Simulation summary

When β-Sn [I41/amd] (mu star: 0.09) is calculated with linear response in PBEsol with spin-orbit coupling, the electron-phonon coupling λ with spin-orbit coupling is 0.76.